Formula; Space group; Theory; Remark; Result; experiment
HgZn₂S₃; Cmc2₁, orthorhombic; HSE06+D3; -; "calculated direct gap E_g^dir 2.30 eV; calculated band gap in the presence of spin-orbit coupling 2.29 eV; theoretical density 5.66 g/cm^3; decomposition energy ΔE_d (compound minus competing phases) 7 meV atom⁻¹"; -
(013) Pt₂GaSi surface; P2₁/m, monoclinic; r2SCAN; -; E_surf 1.50 J m⁻²; -
NaDyO₂; Fd3̄m, cubic; r²SCAN+rVV10; 4f levels left out; calculated VBM–CBM gap 4.67 eV; -
calcium ferrite-type CaAl₂O₄; -; r²SCAN+rVV10; -; "theoretical density 4.02 g/cm^3; decomposition energy ΔE_d (compound minus competing phases) 21 meV atom⁻¹; E_coh per atom 6.38 eV/atom"; CaAl2O4 (monoclinic, P21/c): density 2.98 g/cm³ (298 K)
NbSi₂; Cmcm, orthorhombic; r2SCAN; -; net spin moment 0.00 Bohr magnetons per atom; -
(011) Ti₂O₃ surface; Immm, orthorhombic; r2SCAN; -; electron work function 3.40 eV; Ti2O3 (R-3c): work function 3.9 eV (single crystal, (10-12) face, UHV cleaved)
Sc₂Te₂Se; R3̄m, rhombohedral; HSE06; -; calculated VBM–CBM gap 0.95 eV; -
CdHSF; P63mc; r²SCAN+rVV10; -; "theoretical density 3.54 g/cm^3; decomposition energy ΔE_d (compound minus competing phases) 145 meV atom⁻¹; E_coh per atom 2.99 eV/atom"; -
Mn₄Pd; I4/m, tetragonal; r2SCAN; -; net spin moment 0.00 Bohr magnetons per atom; -
YThHfN₃; P3m1, trigonal; r²SCAN, for its lowest face; -; "specific surface energy 1.34 J m⁻²; electron work function 1.95 eV"; -
MgHg₂Cd₈RuS₁₂; P1, triclinic; r²SCAN+rVV10; -; net spin moment 0.00 Bohr magnetons per atom; -
Nb₄KrF₂₂; P1̄, triclinic; HSE06; -; calculated direct gap E_g^dir 5.60 eV; -